At the r2SCAN level, N₅Nb₃Ti₂ in No. 187 shows a density of states N(E) averaged over approximately E_F ± 0.2 eV of 0.207 states/eV per atom, a DOS spin polarization near E_F of -38.00 % and a largest single-site spin moment (m_max) of 0.583 Bohr magnetons.